{"compound": "GeBiSb3S7", "space_group": "P3m1, No. 156", "method": "LDA (VWN)", "mean electron effective mass [m_e]": 0.22}
{"compound": "hafnium vanadium nitride Hf3V2N5", "space_group": "R-3m, No. 166", "method": "SevenNet-0 (machine-learned potential)", "bulk modulus [GPa]": 257}
{"compound": "tin germanide SnGe3", "space_group": "P-4m2, No. 115", "method": "r2SCAN+rVV10", "density of states within about 0.2 eV of the Fermi level [states/eV per atom]": 0.026, "shear modulus (Hill average) [GPa]": 42.42, "Young's modulus (Hill average) [GPa]": 104.1, "elastic constant C11 [GPa]": 124.7, "elastic constant C12 [GPa]": 21.97, "elastic constant C13 [GPa]": 42.90}
{"compound": "VSnS4", "space_group": "P3m1", "system": "-1% biaxial strain in the (0001) plane", "method": "PBE+D3(BJ)", "strain normal to the (0001) plane [%]": 0.606}
{"compound": "InAlO3", "space_group": "C2/m", "system": "+1.5% uniaxial strain along [001]", "method": "MACE-MPA-0+D3(BJ) (machine-learned potential)", "volume [Å³/atom]": 12.0}
{"compound": "Sr-Mn-Bi compound SrMnBi2", "space_group": "I-4m2, No. 119", "system": "uniaxially strained by +2.25% along [110], zero transverse strain", "method": "B3LYP", "net magnetic moment [μB/atom]": 0.00}
{"compound": "In2GeSiO7", "space_group": "Cm, No. 8", "system": "under uniaxial strain of -0.75% in the [100] direction", "method": "DFT-PBEsol", "volume [Å³/atom]": 12.4}
{"compound": "mercury zinc sulfide HgZn3S4", "space_group": "P-4m2, No. 115", "system": "(001) in-plane biaxial strain of +2.4%, no out-of-plane cell relaxation", "method": "HSE06@PBE", "calculated band gap [eV]": 2.12}